First-principles data

1. N-on-O substitutional defect near the amorphous Al2O3/amorphous InGaZn4O7 heterointerface, 2.2 angstroms inside the InGaZn4O7 (amorphous) from interface 1: TASK (remark: one site in one model; the glass itself may hold the carrier; includes a wider rearrangement of the stack; the same calculation in HSE06 missed its lab check) transition level above valence band of amorphous InGaZn4O7 (+5/+4) 0.33 eV, transition level above valence band of amorphous InGaZn4O7 (+4/0) 0.23 eV